DFT results

At the r2SCAN meta-GGA level, an Er dopant on a Zr site in ordered PbZr₀.₅Ti₀.₅O₃ [R3m, rhombohedral] (remark: this charge state isn't settled) shows a distance from the Er atom to its nearest neighbour, O (charge +1) of 2.10 Å, a displacement of the Er atom from the lattice site (charge +1) of 0.30 Å, a distance from the Er atom to its nearest neighbour, O (charge -1) of 2.11 Å and a displacement of the Er atom from the lattice site (charge -1) of 0.15 Å.